Calculated properties

anatase TiO2 (110) (bulk I41/amd, free-standing slab, 12 cation layers), no adsorbates | r2SCAN on r2SCAN+rVV10 geometries (remark: not checked against measurements; these methods wrongly put other TiO2 phases below rutile) | total energy minus that of the bulk rutile (P42/mnm) phase: 308.7 meV per cation | parent-crystal energy referenced to the bulk P42/mnm rutile phase: -42.5 meV per cation